Simulation summary

r²SCAN run on ZnAlBS₄ [I-4] (remark: without LO-TO splitting) finished: highest optical phonon frequency at Γ = 649 1/cm
PBEsol run on Hf8Al3Pb [P422] finished: polycrystalline longitudinal sound velocity = 4.059 km s⁻¹, transverse sound velocity vt of the polycrystalline aggregate = 2.243 km s⁻¹, Debye temperature from elastic constants = 272.1 K
HSE06 run on LaCoNiP₂ [I-4m2] finished: bulk modulus = 106 GPa
PBEsol run on Ti3RhCo2 [P4/mmm] finished: lattice parameter a = 2.942 Å, length of lattice vector c = 9.189 Å, calculated density = 7.607 g/cm^3, mean distance to the closest neighbouring atom = 2.562 Å, average distance from Co to its 8 nearest neighbors = 2.548 Å
SCAN run on TiMoNiAl [F-43m] finished: cell volume per atom = 14 Å3/atom
evGW0@r2SCAN run on Ga₂AlP₂As [Imm2] finished: theoretical smallest direct gap = 2.551 eV
HSE06 run on Nb3In [Cmmm] (remark: doubtful: it includes the strain energy of another functional's geometry) finished: energy relative to the P4/mmm phase = 84.98 meV atom⁻¹
r2SCAN+D3(BJ) run on Ge₃SeS₅ [P3m1] finished: calculated density = 4.170 g/cm^3, mean distance to the closest neighbouring atom = 2.423 Å, lattice parameter a = 3.439 Å, length of lattice vector c = 17.77 Å, average distance from the Ge site to its 6 nearest neighbors = 2.428 Å
r²SCAN run on Ta₄RhCu [Cmmm] finished: electronic DOS in a window of about ±0.2 eV centered on the Fermi energy = 0.892 states/eV per atom
PET-MAD-S 1.6 (machine-learned potential) run on Zr₂Ge [I4/mcm] finished: ΔHf = -0.8 eV atom⁻¹
r²SCAN run on kesterite-type CZGeS finished: ΔHf = -0.6 eV atom⁻¹
PBEsol run on RuNi₃Si₈ [Pm-3m], biaxially strained by +2.4% in the (001) plane finished: resistivity ρ at 300 K = 14 μΩ-cm
PBEsol run on PdNiSn₄ [R-3m] (remark: without LO-TO splitting) finished: highest optical phonon frequency at Γ = 169 1/cm
r2SCAN-L run on ordered Sn₀.₂₅Ge₀.₇₅ [P-4m2], shear strain of +1.12% between the [110] and [001] directions finished: electronic DOS in a window of about ±0.2 eV centered on the Fermi energy = 0.039 states/eV per atom
LDA+U run on W₂CrSe₄Te₂ [P3m1], -2.4% [0001] uniaxial strain (remark: not the ground state; doubtful) finished: cell volume per atom = 21 Å3/atom
r²SCAN run on NaTlO₂ [R3m] finished: me* = 0.26 m0
PBEsol on HSE06 bands + SOC run on SnSi₂Ge₃ [I-4m2], -1% [001] uniaxial strain finished: μn (directional avg., T = 300 K) = 537.7 cm²/(V s), μe along the stress axis at 300 K = 19.51 cm²/(V s), electron mobility μe at 300 K averaged over directions normal to the stress axis = 796.8 cm²/(V s), orientation-averaged mobility of holes at 300 K = 2686 cm²/(V s), hole mobility along the stress direction at 300 K = 2398 cm²/(V s), mean hole mobility transverse to the applied stress at 300 K = 2830 cm²/(V s)
PBEsol run on ordered Fe₂Ga₂Si₀.₅Ge₀.₅ [C2/m] (remark: not the ground state) finished: E_mix (ref. Fe₂Ga₂Ge and Fe₂Ga₂Si, both P-3m1) = 7.061 meV atom⁻¹, ν_VRH = 0.271, polycrystalline longitudinal sound velocity = 5.271 km s⁻¹, transverse sound velocity vt of the polycrystalline aggregate = 2.956 km s⁻¹, Debye temperature from elastic constants = 412.6 K
PET-MAD-S 1.6 (machine-learned potential) run on BaCu2SiS4 [I-42m] finished: lowest zone-centre optic mode frequency (negative when imaginary) = 40.12 1/cm
PBEsol run on LuTiNO2 [I212121] finished: cell volume per atom = 11 Å3/atom
mBEEF run on Sc2ZrIn [P4/mmm], -2% biaxial strain in the (001) plane finished: cell volume per atom = 23 Å3/atom
LDA run on cinnabar-type mercury(II) selenide [P3₂21], biaxially strained by -1.5% in the (11-20) plane finished: lowest zone-centre optic mode frequency (negative when imaginary) = 30.30 1/cm
B3PW91 run on In₂GaAsSb₂ [P-4m2] (remark: doubtful: the run may have ended in a false, metastable or unconverged electronic or spin state) finished: theoretical VBM–CBM gap = 0.3 eV
LDA run on CaSn₂Te₃ [Immm] finished: ΔHf = -0.7 eV atom⁻¹
PBEsol+SOC run on Au₂AgCuIn₂ [P-4m2] finished: electronic DOS in a window of about ±0.2 eV centered on the Fermi energy = 0.381 states/eV per atom
HSE06 run on La₄CuIn [P4/mmm] (remark: doubtful: it relaxed to a cell whose proportions differ from the given one's by over 8%) finished: lowest zone-centre optic mode frequency (negative when imaginary) = 35.70 1/cm
LDA run on BaNb₂F₆ [P-31m] finished: ΔHf = -3.0 eV atom⁻¹
PET-OMat-S (machine-learned potential) run on In₄AlAsN₂Sb₂ [Cm] finished: Hill shear modulus = 25.76 GPa, Hill-averaged Young's modulus = 67.69 GPa, maximum phonon frequency at Γ (simulation cell) = 633.9 1/cm, ν_VRH = 0.314, polycrystalline longitudinal sound velocity = 4.048 km s⁻¹, transverse sound velocity vt of the polycrystalline aggregate = 2.109 km s⁻¹
SevenNet-0+D3(BJ) (machine-learned potential) run on NbSe₂H [R3m] finished: maximum phonon frequency at Γ (simulation cell) = 1284 1/cm
optB86b-vdW run on RbAcS₂ [P6₃/mmc] finished: directionally averaged hole effective mass (harmonic mean) = 2.360 m0
r²SCAN run on YCuSnS₃ [Ama2] finished: Debye temperature from elastic constants = 263.8 K
HSE06+BSE run on Al₂SnI₆ [R3] finished: electron–hole binding energy of the lowest direct excitonic state = 0.629 eV, optical gap (lowest bright exciton) = 2.444 eV